First-principles data

r2SCAN+U predicts that Na3Ba2UO6 (space group C2/m) has a site moments (U) of 0.90 μB. DFT (r2SCAN) predicts that GdRuB2 (space group Pnma) has a site moments (Gd) of 6.98 μB, a site moments (Ru) of -0.33 μB and a site moments (B) of -0.05 μB. DFT (r2SCAN) predicts that trigonal Cs3AmSb2O6 (space group P-3m1) has a site moments (Am) of 5.46 μB. DFT (r2SCAN) gives rhombohedral intermetallic Y3Fe2Co6Ni (space group R-3m) a site moments (Fe) of 2.83 μB, a site moments (Co) of 1.65 μB and a site moments (Ni) of 0.57 μB. r2SCAN+U predicts that monoclinic chromium fluoride CrF2 (space group P2_1/c) has a site moments (Cr) of 3.12 μB. Experiment gives it an ordered moment of 3.96 μB (distorted rutile, for Cr). r2SCAN+rVV10 predicts that K2CrU2Se6 (space group C2/m) has a site moments (Cr) of 3.15 μB and a site moments (U) of 2.29 μB. DFT (r2SCAN) predicts that tetragonal intermetallic ZrMnPt2 (space group I-4m2) has a site moments (Zr) of -0.18 μB and a site moments (Mn) of 3.90 μB. DFT (r2SCAN) predicts that Fe6Pd5Pt (space group Immm) has a site moments (Pt) of 0.44 μB. DFT (r2SCAN) predicts that triclinic potassium copper tin fluoride KCu2SnF8 (space group P-1) has a site moments (Cu) of 0.42 μB. r2SCAN+U predicts that triclinic CaV(BO3)2 (space group P-1) has a site moments (V) of 0.82 μB. r2SCAN+rVV10 predicts that monoclinic C8H20Cl4CuN2O4 (space group P2_1/c) has a site moments (Cu) of 0.58 μB. DFT (r2SCAN) predicts that HfFeGe (space group Pnma) has a site moments (Hf) of -0.14 μB and a site moments (Fe) of 2.44 μB.